| Crystal | System | Theory | Remark | Interatomic potential energy U(r) at r = 0.05 Å [eV] | Interatomic potential energy U(r) at r = 0.07 Å [eV] | Interatomic potential energy U(r) at r = 0.1 Å [eV] | Interatomic potential energy U(r) at r = 0.125 Å [eV] | Interatomic potential energy U(r) at r = 0.15 Å [eV] | Interatomic potential energy U(r) at r = 0.2 Å [eV] |
|---|---|---|---|---|---|---|---|---|---|
| an isolated pair of neutral Be and Mg atoms | lowest electronic state found, relative to the separate atoms | scalar-relativistic LDA | not checked against measurements | 9944.7 | 6376.1 | 3824.0 | 2694.8 | 1984.1 | 1183.4 |